Ba₂HfO₄ (#139)
functional: DFT-PBE
remark: without LO-TO splitting
ω_max(Γ): 523 cm-1

BiAlPAs (#25)
functional: DFT-PBEsol
E_f: 0.01 eV per atom

lanthanum ferrite (#167), under an applied pressure of 3 GPa
functional: DFT-PBEsol
lattice constant a: 5.409 Å
unit-cell edge length c: 13.02 Å
density: 7.332 g/cm³
avg. NN distance r_NN: 2.024 Å
Fe-site bond length averaged over the 6 nearest neighbours: 1.919 Å
experiment: LaFeO3 (perovskite, Pnma) at ambient pressure: density = 6.631 g/cm³ (from unit-cell volume)

Co₂Cu₂Al (#44), uniaxial strain ε = -1% along [100]
functional: DFT-PBEsol
remark: doubtful
applied uniaxial stress (σ > 0 for tension): -1.546 GPa

ZrV₂N₃ (#139), with the lattice vectors of ZrTi₂N₃
functional: rSCAN
DOS near E_F (about ±0.2 eV): 0.664 states/eV per atom

ScTaSe₂Te₂, atomically thin sheet
functional: DFT-PBEsol
DOS near E_F (about ±0.2 eV): 0.280 states/eV per atom

CsRbAgAuCl₆ (#216)
functional: TPSS
E_f: -1.02 eV per atom

FePCl (Pmn21)
functional: DFT-PBEsol
atomic volume: 14.4 Å^3/atom

Ba₃Sn₂ (#96), uniaxial strain ε = +0.5% along [001]
functional: PBE0@PBE
calculated direct gap E_g,dir: 1.619 eV

ordered LiMnP₀.₅As₀.₅ (#99)
functional: DFT-PBE
density: 4.081 g/cm³
avg. NN distance r_NN: 2.478 Å
lattice constant a: 3.852 Å
unit-cell edge length c: 6.297 Å
Li-site bond length averaged over the 13 nearest neighbours: 2.991 Å

Ga₂CS (#156)
functional: DFT-PBE
density: 4.505 g/cm³
lattice constant a: 3.537 Å
unit-cell edge length c: 6.243 Å

MgZnS2 (Cm), +2.4% biaxial strain in the (001) plane
functional: MACE-MPA-0 (machine-learned potential)
elastic strain energy: 8.411 meV atom⁻¹
average in-plane stress (tensile positive): 2.511 GPa

ordered Hf₀.₂₅Zr₀.₇₅N (#12), uniaxial strain ε = -1.2% along [100]
functional: DFT-PBEsol
lattice constant a: 14.02 Å
unit-cell edge length b: 3.166 Å
unit-cell edge length c: 10.70 Å
density: 9.069 g/cm³
avg. NN distance r_NN: 2.247 Å
distance from hafnium to the closest atom in its first coordination shell: 2.228 Å

ordered Ga₀.₅Al₀.₅Sb (#115)
functional: PBE+D3(BJ)
atomic volume: 28.9 Å^3/atom

KBiHf2O6 (Fm-3m)
functional: DFT (r2SCAN)
atomic volume: 13.7 Å^3/atom

ScCu2 (I4/mmm)
functional: DFT (LDA)
DOS near E_F (about ±0.2 eV): 0.393 states/eV per atom
Fermi velocity averaged over the Fermi surface: 4.973 10⁵ m/s